Calculated properties

When MoNb2O6 (space group P21/c) is calculated with DFT-r2SCAN, the largest atomic moment is 0.94 μB, the magnetisation is 0.00 T and the lead of parallel spins over the best other order is -115 meV per magnetic atom.